Relaxed structures from a DFT study of Al on Cd's site at the Cd core of the Frank partial of interstitial type in CdTe (F-43m)

They can include metastable forms and reference structures, such as a clean host or a free molecule. Learned potentials proposed many of the starting structures, and made any amorphous part.

The defect in the dipole's cell (AlCd311Te312, charge -1), relaxed in r2SCAN:
624
Lattice="24.1519 -24.6526 0.0031 23.9229 24.6526 -0.1369 0 0 18.5481" pbc="T T T"
Cd 41.648 2.296 -0.113
Te 33.536 3.472 -0.077
Te 19.867 7.132 -0.054
Te 28.041 7.097 -0.083
Cd 22.591 8.01 -0.068
Te 22.674 10.865 -0.087
Cd 25.367 11.795 -0.103
Cd 17.416 12.183 -0.068
Te 27.925 -15.621 -0.029
Cd 30.616 -14.774 -0.024
Te 14.691 -12.52 -0.002
Te 30.628 -11.959 -0.026
Te 22.637 -11.825 -0.03
Cd 33.4 -11.371 -0.024
Cd 17.258 -11.258 -0.017
Cd 25.306 -10.844 -0.032
Te 33.36 -8.522 -0.025
Te 17.363 -8.412 -0.013
Cd 12.053 -8.164 0.017
Te 25.349 -8.006 -0.032
Cd 36.144 -8.003 -0.016
Cd 19.941 -7.166 -0.025
Cd 28.054 -7.096 -0.03
Te 12.221 -5.337 0.046
Cd 6.759 -5.1 0.007
Te 36.088 -5.139 0.022
Te 19.971 -4.307 -0.022
Te 28.135 -4.246 -0.028
Cd 30.882 -3.4 -0.014
Cd 22.649 -3.308 -0.026
Te 6.701 -2.281 -0.006
Te 22.626 -0.451 -0.03
Te 31.023 -0.515 -0.027
Cd 17.059 0.304 -0.027
Cd 25.351 0.455 -0.017
Te 17.02 3.315 0.026
Te 25.315 3.312 -0.045
Cd 19.748 4.246 -0.028
Cd 28.039 4.236 -0.045
Te 11.859 8.543 0.029
Cd 14.702 8.752 -0.022
Te 14.644 11.618 -0.036
Cd 33.764 0.553 0.107
Cd 11.825 5.785 0.295
Cd 37.708 1.957 1.165
Cd 40.438 -1.372 2.048
Te 8.072 1.551 2.006
Te 43.069 -2.336 2.119
Cd 13.668 -1.039 2.093
Cd 45.486 2.392 2.127
Cd 39.97 5.77 2.145
Cd 34.567 8.694 2.142
Cd 24.101 23.227 2.147
Te 40.237 -5.816 2.2
Cd 42.983 -5.145 2.182
Te 16.009 -4.686 2.236
Cd 8.051 -1.246 2.224
Te 40.349 1.417 2.193
Cd 5.37 2.39 2.177
Te 12.859 4.097 2.237
Te 37.405 4.548 2.2
Te 32.09 7.246 2.214
Cd 26.666 8.018 2.238
Te 26.725 10.873 2.216
Te 34.689 11.543 2.174
Cd 21.373 11.864 2.234
Cd 29.384 11.914 2.197
Te 21.407 14.703 2.211
Te 29.447 14.768 2.186
Cd 24.096 15.605 2.198
Cd 16.083 16.019 2.227
Cd 32.037 15.969 2.181
Te 24.096 18.439 2.175
Cd 26.747 19.422 2.176
Te 24.196 -23.256 2.268
Te 21.384 -19.446 2.286
Cd 24.007 -18.426 2.285
Te 16.017 -16.064 2.304
Te 31.923 -15.759 2.284
Te 23.958 -15.602 2.286
Cd 18.611 -14.903 2.295
Cd 26.615 -14.638 2.283
Te 34.69 -12.37 2.321
Te 18.659 -12.07 2.299
Cd 13.292 -11.752 2.322
Te 26.628 -11.811 2.288
Cd 21.27 -10.926 2.29
Cd 29.33 -10.945 2.29
Te 37.436 -9.089 2.298
Te 21.317 -8.081 2.291
Te 29.355 -8.113 2.29
Cd 15.947 -7.544 2.275
Cd 32.109 -7.395 2.29
Cd 23.988 -7.078 2.289
Te 8.217 -5.853 2.302
Te 32.136 -4.531 2.301
Te 24.042 -4.23 2.285
Cd 18.567 -3.402 2.298
Cd 26.753 -3.31 2.288
Te 2.819 -2.395 2.311
Te 18.508 -0.518 2.298
Te 26.793 -0.457 2.281
Cd 29.544 0.418 2.265
Cd 21.215 0.465 2.286
Te 21.169 3.329 2.289
Te 29.455 3.297 2.263
Cd 23.91 4.221 2.277
Cd 32.125 4.352 2.264
Cd 15.65 4.575 2.269
Te 5.047 5.202 2.267
Cd 7.695 6.088 2.274
Te 23.961 7.078 2.251
Te 15.844 7.492 2.284
Cd 18.595 8.211 2.265
Te 18.645 11.072 2.251
Cd 13.349 12.706 2.283
Te 13.428 -8.912 2.353
Cd 10.797 -4.6 2.359
Cd 34.93 -3.927 2.379
Te 34.855 -1.006 2.422
Cd 10.54 9.46 2.38
Te 10.866 -1.762 2.453
Cd 36.969 -0.051 4.097
Te 39.03 -2.054 4.392
Cd 44.356 -1.419 4.445
Cd 11.785 5.46 4.45
Cd 25.497 -22.244 4.543
Cd 38.919 -4.844 4.521
Te 3.996 1.441 4.476
Te 44.277 1.39 4.455
Cd 8.97 2.356 4.535
Cd 35.861 5.074 4.544
Te 41.393 5.079 4.474
Te 35.963 7.93 4.466
Cd 30.706 8.152 4.533
Cd 38.493 9.277 4.484
Te 30.753 11.022 4.519
Cd 25.372 11.803 4.534
Cd 33.296 12.337 4.495
Te 25.422 14.65 4.515
Te 17.371 14.988 4.548
Cd 20.111 15.703 4.528
Cd 28.081 15.654 4.505
Te 20.119 18.524 4.5
Te 28.097 18.495 4.486
Cd 22.8 19.416 4.495
Te 22.836 22.246 4.465
Te 25.296 -19.419 4.595
Cd 20.079 -18.523 4.614
Cd 27.933 -18.445 4.589
Te 20.01 -15.712 4.615
Te 27.919 -15.627 4.595
Cd 30.606 -14.773 4.584
Cd 22.637 -14.654 4.609
Te 14.699 -12.534 4.629
Te 30.626 -11.957 4.606
Te 22.636 -11.824 4.612
Cd 33.39 -11.328 4.635
Cd 17.252 -11.236 4.606
Cd 25.306 -10.848 4.61
Te 9.501 -9.474 4.641
Te 33.363 -8.49 4.616
Te 17.345 -8.389 4.594
Te 25.344 -8.011 4.611
Cd 36.155 -7.995 4.626
Cd 19.937 -7.179 4.609
Cd 28.049 -7.107 4.612
Cd 6.789 -5.07 4.599
Te 19.982 -4.319 4.597
Te 28.111 -4.26 4.614
Cd 14.691 -3.941 4.627
Cd 30.859 -3.433 4.617
Cd 22.656 -3.307 4.6
Te 6.815 -2.24 4.566
Cd 4.128 -1.377 4.604
Te 22.647 -0.452 4.591
Te 30.861 -0.546 4.644
Cd 17.105 0.403 4.622
Cd 25.379 0.452 4.598
Cd 41.625 2.279 4.556
Te 25.323 3.309 4.592
Te 33.548 3.343 4.559
Te 16.973 3.356 4.586
Cd 19.73 4.248 4.596
Cd 28.049 4.223 4.581
Te 8.973 5.161 4.598
Te 19.867 7.134 4.586
Te 28.048 7.089 4.552
Cd 22.592 8.01 4.571
Te 11.843 8.304 4.633
Cd 14.652 8.721 4.587
Te 22.681 10.866 4.551
Te 14.605 11.584 4.604
Cd 17.381 12.153 4.567
Cd 12.029 -8.118 4.671
Te 12.134 -5.283 4.746
Te 36.107 -5.131 4.681
Te 14.58 -1.084 4.682
Cd 33.576 0.373 4.666
Te 11.711 1.757 4.94
Cd 11.552 -1.102 5.079
Cd 37.716 1.991 5.64
Cd 40.479 -1.367 6.697
Te 40.235 -5.821 6.843
Cd 42.978 -5.149 6.824
Te 43.096 -2.342 6.779
Te 7.667 1.396 6.798
Cd 45.546 2.379 6.758
Te 37.398 4.516 6.843
Cd 39.946 5.775 6.78
Te 32.093 7.215 6.842
Cd 34.555 8.691 6.787
Te 34.686 11.536 6.814
Cd 29.384 11.913 6.84
Te 21.407 14.704 6.846
Te 29.44 14.766 6.828
Cd 24.097 15.607 6.832
Cd 32.024 15.976 6.819
Te 24.11 18.442 6.81
Cd 26.764 19.429 6.801
Cd 24.113 23.242 6.773
Te 24.27 -23.238 6.888
Te 21.396 -19.457 6.927
Te 29.203 -19.402 6.919
Cd 24.013 -18.428 6.912
Te 16.008 -16.06 6.944
Te 31.907 -15.716 6.916
Te 23.97 -15.604 6.923
Cd 18.6 -14.891 6.925
Cd 26.63 -14.644 6.921
Te 34.695 -12.41 6.931
Te 18.646 -12.057 6.929
Cd 13.295 -11.774 6.945
Te 26.636 -11.815 6.926
Cd 21.263 -10.925 6.931
Cd 29.338 -10.944 6.926
Te 37.433 -9.084 6.944
Te 21.31 -8.079 6.931
Te 29.37 -8.108 6.929
Cd 15.975 -7.607 6.94
Cd 32.119 -7.364 6.932
Cd 23.982 -7.077 6.927
Te 8.159 -5.846 6.948
Te 16.093 -4.756 6.927
Te 32.157 -4.5 6.938
Te 24.028 -4.229 6.927
Cd 18.612 -3.387 6.915
Cd 26.74 -3.313 6.931
Te 2.838 -2.385 6.907
Te 18.551 -0.51 6.916
Te 26.762 -0.46 6.938
Cd 21.244 0.471 6.905
Te 40.301 1.414 6.853
Cd 5.062 2.443 6.873
Te 21.161 3.334 6.914
Te 29.451 3.298 6.906
Cd 23.902 4.223 6.904
Cd 32.139 4.311 6.868
Cd 7.713 6.145 6.905
Te 23.965 7.078 6.887
Te 15.819 7.476 6.918
Cd 26.67 8.017 6.866
Cd 18.589 8.21 6.903
Cd 10.543 9.401 6.922
Te 26.726 10.872 6.852
Te 18.638 11.069 6.888
Cd 21.369 11.862 6.866
Cd 13.344 12.712 6.927
Cd 16.083 16.014 6.868
Te 13.44 -8.937 6.966
Cd 34.948 -3.855 6.997
Cd 8.067 -1.415 6.95
Te 34.9 -0.919 6.993
Cd 29.5 0.426 6.977
Cd 15.913 4.528 6.977
Cd 10.692 -4.526 7.081
Te 12.981 4.705 7.103
Te 10.741 -1.756 7.595
Te 12.007 2.121 7.653
Cd 37.045 0.045 8.629
Te 14.54 -0.92 8.82
Cd 9.216 2.516 8.802
Te 38.998 -2.058 9.002
Cd 44.361 -1.418 9.118
Te 44.285 1.392 9.074
Te 41.388 5.084 9.103
Te 35.968 7.933 9.105
Cd 38.494 9.29 9.129
Cd 33.293 12.332 9.134
Cd 28.067 15.645 9.144
Te 20.131 18.54 9.142
Te 28.066 18.482 9.131
Cd 22.814 19.428 9.126
Te 22.849 22.258 9.1
Cd 25.449 -22.227 9.243
Te 25.29 -19.405 9.237
Cd 20.076 -18.517 9.242
Cd 27.926 -18.432 9.239
Te 20.006 -15.706 9.242
Te 27.929 -15.616 9.244
Cd 22.637 -14.658 9.24
Te 30.634 -11.949 9.248
Te 22.639 -11.826 9.245
Cd 25.308 -10.846 9.243
Te 33.365 -8.503 9.246
Te 25.349 -8.008 9.244
Cd 19.938 -7.167 9.25
Cd 28.055 -7.103 9.246
Cd 38.906 -4.853 9.157
Te 28.123 -4.254 9.248
Cd 14.668 -3.763 9.157
Cd 22.646 -3.31 9.247
Te 22.618 -0.453 9.241
Cd 17.06 0.303 9.245
Cd 33.656 0.432 9.248
Cd 25.339 0.457 9.244
Te 3.928 1.428 9.226
Cd 41.633 2.286 9.179
Te 25.313 3.312 9.226
Te 33.551 3.377 9.203
Cd 19.748 4.245 9.244
Cd 28.037 4.234 9.212
Cd 35.868 5.082 9.191
Te 9.054 5.255 9.214
Te 19.867 7.132 9.219
Te 28.043 7.095 9.189
Cd 22.591 8.01 9.203
Cd 30.713 8.127 9.162
Cd 14.703 8.749 9.25
Te 22.673 10.865 9.186
Te 30.757 11.002 9.153
Te 14.648 11.614 9.231
Cd 25.366 11.795 9.169
Cd 17.418 12.188 9.212
Te 25.411 14.641 9.152
Te 17.388 15.02 9.194
Cd 20.131 15.718 9.167
Cd 30.62 -14.764 9.251
Te 14.687 -12.523 9.276
Cd 33.406 -11.355 9.251
Cd 17.253 -11.259 9.259
Te 9.503 -9.48 9.268
Te 17.361 -8.414 9.262
Cd 12.053 -8.167 9.291
Cd 36.142 -7.961 9.258
Te 12.222 -5.339 9.319
Cd 6.758 -5.1 9.28
Te 36.086 -5.086 9.317
Te 19.969 -4.308 9.253
Cd 30.865 -3.416 9.25
Te 6.698 -2.281 9.268
Cd 4.035 -1.392 9.257
Te 30.926 -0.531 9.302
Te 17.02 3.313 9.299
Te 11.861 8.544 9.303
Cd 11.826 5.786 9.568
Cd 37.73 1.996 10.293
Cd 40.41 -1.298 11.285
Te 8.073 1.552 11.278
Te 43.023 -2.321 11.425
Cd 13.671 -1.039 11.366
Cd 5.372 2.393 11.447
Cd 45.498 2.401 11.394
Cd 39.948 5.757 11.421
Cd 34.558 8.686 11.428
Cd 24.098 23.228 11.433
Te 24.204 -23.254 11.541
Te 37.449 -9.096 11.545
Te 40.229 -5.785 11.493
Cd 42.982 -5.135 11.458
Te 16.007 -4.688 11.511
Cd 8.054 -1.246 11.495
Te 40.314 1.462 11.502
Te 29.436 3.307 11.539
Te 12.86 4.097 11.51
Cd 23.905 4.221 11.547
Cd 32.125 4.307 11.515
Te 37.388 4.509 11.5
Cd 15.651 4.573 11.542
Te 5.049 5.204 11.539
Cd 7.697 6.09 11.547
Te 23.959 7.078 11.523
Te 32.094 7.209 11.483
Cd 26.663 8.019 11.506
Cd 18.596 8.211 11.539
Te 26.724 10.873 11.487
Te 18.647 11.072 11.529
Te 34.686 11.535 11.453
Cd 21.375 11.864 11.508
Cd 29.383 11.913 11.466
Cd 13.354 12.698 11.547
Te 21.409 14.704 11.487
Te 29.447 14.767 11.457
Cd 24.098 15.605 11.472
Cd 16.091 16.043 11.513
Cd 32.037 15.969 11.452
Te 24.098 18.439 11.45
Cd 26.748 19.424 11.451
Te 21.391 -19.439 11.561
Cd 24.015 -18.419 11.557
Te 16.009 -16.076 11.579
Te 31.925 -15.756 11.557
Te 23.966 -15.594 11.561
Cd 18.604 -14.909 11.567
Cd 26.623 -14.627 11.557
Te 34.693 -12.366 11.593
Te 18.656 -12.075 11.573
Cd 13.289 -11.757 11.6
Te 26.642 -11.799 11.562
Cd 21.267 -10.93 11.563
Cd 29.345 -10.923 11.563
Te 13.427 -8.916 11.629
Te 21.315 -8.084 11.564
Te 29.385 -8.088 11.564
Cd 15.945 -7.546 11.551
Cd 32.143 -7.354 11.563
Cd 23.986 -7.082 11.563
Te 8.218 -5.854 11.573
Cd 10.797 -4.6 11.632
Te 32.184 -4.478 11.569
Te 24.036 -4.234 11.561
Cd 18.565 -3.403 11.573
Cd 26.746 -3.319 11.565
Te 2.816 -2.394 11.59
Te 18.506 -0.519 11.572
Te 26.747 -0.464 11.563
Cd 29.466 0.44 11.567
Cd 21.212 0.465 11.559
Te 21.166 3.328 11.561
Te 15.846 7.49 11.557
Cd 34.962 -3.789 11.653
Te 10.868 -1.762 11.725
Cd 10.541 9.464 11.653
Te 35.115 -0.841 11.787
Te 38.971 -2 13.684
Cd 44.34 -1.413 13.738
Te 4.002 1.443 13.748
Te 44.305 1.394 13.73
Te 41.398 5.084 13.742
Cd 11.785 5.46 13.723
Te 35.96 7.915 13.747
Te 22.819 22.246 13.744
Cd 25.505 -22.238 13.814
Cd 38.889 -4.839 13.813
Te 6.821 -2.24 13.838
Cd 41.666 2.289 13.837
Cd 8.969 2.357 13.808
Te 33.527 3.332 13.84
Cd 35.851 5.065 13.841
Te 28.041 7.096 13.824
Cd 22.592 8.008 13.845
Cd 30.704 8.146 13.791
Cd 38.494 9.269 13.763
Te 22.682 10.864 13.825
Te 30.751 11.017 13.786
Cd 25.373 11.801 13.807
Cd 17.381 12.158 13.841
Cd 33.29 12.34 13.768
Te 25.425 14.648 13.788
Te 17.373 14.996 13.826
Cd 20.115 15.706 13.803
Cd 28.083 15.653 13.777
Te 20.119 18.53 13.774
Te 28.1 18.493 13.758
Cd 22.803 19.416 13.77
Te 25.3 -19.415 13.868
Cd 20.083 -18.515 13.887
Cd 27.937 -18.443 13.862
Te 20.01 -15.706 13.886
Te 27.921 -15.625 13.869
Cd 30.607 -14.773 13.857
Cd 22.639 -14.651 13.881
Te 14.698 -12.542 13.905
Te 30.624 -11.956 13.88
Te 22.637 -11.822 13.885
Cd 33.387 -11.334 13.908
Cd 17.251 -11.241 13.881
Cd 25.308 -10.848 13.882
Te 9.499 -9.471 13.914
Te 33.358 -8.493 13.891
Te 17.343 -8.393 13.868
Cd 12.027 -8.117 13.945
Cd 36.155 -8.057 13.871
Te 25.347 -8.01 13.883
Cd 19.935 -7.182 13.883
Cd 28.052 -7.112 13.884
Te 36.103 -5.187 13.877
Cd 6.792 -5.07 13.871
Te 19.979 -4.322 13.872
Te 28.111 -4.263 13.889
Cd 14.69 -3.941 13.902
Cd 30.861 -3.463 13.891
Cd 22.653 -3.31 13.877
Cd 4.136 -1.375 13.876
Te 30.807 -0.567 13.915
Te 22.635 -0.454 13.87
Al 36.834 -0.402 13.868
Cd 17.106 0.404 13.897
Cd 33.458 0.382 13.851
Cd 25.36 0.456 13.89
Te 25.312 3.311 13.868
Te 16.973 3.356 13.861
Cd 19.729 4.247 13.871
Cd 28.031 4.234 13.858
Te 8.973 5.161 13.871
Te 19.867 7.132 13.86
Te 11.845 8.304 13.905
Cd 14.655 8.718 13.86
Te 14.608 11.581 13.873
Te 12.133 -5.283 14.02
Te 14.58 -1.084 13.955
Te 11.711 1.758 14.213
Cd 11.553 -1.102 14.352
Cd 37.703 1.849 14.861
Te 35.154 -1.074 15.933
Cd 45.568 2.39 16.034
Cd 39.919 5.732 16.043
Cd 24.125 23.243 16.037
Te 40.226 -5.796 16.122
Cd 42.979 -5.148 16.097
Te 43.034 -2.335 16.05
Cd 40.418 -1.34 16.064
Te 7.668 1.396 16.072
Te 40.3 1.436 16.11
Cd 5.063 2.443 16.149
Cd 32.109 4.336 16.135
Te 37.403 4.395 16.087
Te 32.085 7.233 16.109
Cd 26.668 8.019 16.144
Cd 34.551 8.701 16.059
Te 26.725 10.873 16.126
Te 34.682 11.543 16.085
Cd 21.37 11.86 16.14
Cd 29.384 11.911 16.108
Te 21.41 14.701 16.118
Te 29.441 14.765 16.099
Cd 24.101 15.603 16.105
Cd 16.079 16.031 16.139
Cd 32.023 15.978 16.092
Te 24.115 18.439 16.082
Cd 26.769 19.427 16.074
Te 24.286 -23.238 16.16
Te 21.4 -19.451 16.198
Te 29.203 -19.402 16.193
Cd 24.018 -18.424 16.186
Te 16.002 -16.094 16.215
Te 31.907 -15.719 16.188
Te 23.971 -15.601 16.196
Cd 18.589 -14.906 16.198
Cd 26.631 -14.643 16.195
Te 34.697 -12.413 16.203
Te 18.644 -12.068 16.202
Cd 13.294 -11.772 16.219
Te 26.635 -11.814 16.2
Cd 21.259 -10.93 16.203
Cd 29.337 -10.946 16.203
Te 37.435 -9.096 16.207
Te 13.439 -8.936 16.239
Te 21.31 -8.082 16.203
Te 29.369 -8.11 16.203
Cd 15.975 -7.607 16.214
Cd 32.12 -7.375 16.216
Cd 23.981 -7.078 16.2
Te 8.159 -5.844 16.222
Te 16.092 -4.756 16.202
Te 32.165 -4.508 16.215
Te 24.03 -4.229 16.201
Cd 34.975 -3.99 16.207
Cd 18.611 -3.388 16.19
Cd 26.742 -3.313 16.211
Te 2.846 -2.387 16.176
Cd 8.07 -1.415 16.224
Te 18.549 -0.511 16.193
Te 26.764 -0.458 16.215
Cd 21.241 0.471 16.188
Te 21.159 3.334 16.19
Te 29.435 3.306 16.179
Cd 23.9 4.224 16.185
Cd 7.714 6.143 16.179
Te 23.964 7.079 16.163
Te 15.819 7.478 16.194
Cd 18.589 8.208 16.176
Cd 10.543 9.397 16.195
Te 18.639 11.067 16.159
Cd 13.348 12.701 16.198
Cd 29.497 0.437 16.281
Cd 15.913 4.529 16.252
Cd 10.692 -4.524 16.355
Te 12.981 4.705 16.377
Te 10.744 -1.754 16.869
Te 12.008 2.122 16.926
Te 14.539 -0.919 18.096
Cd 9.215 2.515 18.077
Cd 36.757 -0.032 18.193
Te 38.907 -2.026 18.328
Te 44.296 1.392 18.336
Cd 38.903 -4.824 18.446
Cd 14.668 -3.761 18.431
Cd 44.372 -1.419 18.355
Cd 35.891 5.097 18.426
Te 41.388 5.088 18.366
Te 35.98 7.941 18.364
Cd 30.706 8.138 18.437
Cd 38.506 9.295 18.398
Te 30.754 11.012 18.426
Cd 33.29 12.34 18.407
Te 25.413 14.641 18.427
Cd 28.069 15.643 18.418
Cd 20.13 15.714 18.437
Te 20.133 18.535 18.408
Te 28.067 18.48 18.406
Cd 22.816 19.425 18.395
Te 22.857 22.255 18.357
Cd 25.45 -22.228 18.522
Te 25.287 -19.407 18.512
Cd 20.077 -18.515 18.512
Cd 27.924 -18.437 18.515
Te 20.004 -15.705 18.515
Cd 22.636 -14.656 18.512
Te 9.502 -9.473 18.542
Cd 4.039 -1.392 18.528
Te 3.929 1.427 18.502
Te 9.053 5.254 18.489
Te 17.387 15.015 18.455
